Calculated properties

- Fr3CuAg2Bi2 in C2/m, C2/m order with 33% unlike pairs: PBEsol energy relative to the C2/m order with 67% unlike pairs 0.011 meV/atom
- As1 At3 P2 Sr6 in C2/m, C2/m order with 33% unlike pairs: PET-MAD-S 1.6 (machine-learned potential) energy relative to the C2/m order with 67% unlike pairs 0.250 meV/atom